DFT results

Formula  Symmetry  System  Theory  Calculated band gap [eV]
Ca2CdPSb  Cmc21  -1% uniaxial strain along [100]  HSE06  1.36
Al2TeO6  P-31m, #162  (11-20) in-plane biaxial strain of +3%  HSE06  3.28
Cd3Be2STe4  Cm, #8  -  r²SCAN+rVV10  1.58
C6H7IO3  P1  -  rVV10  3.64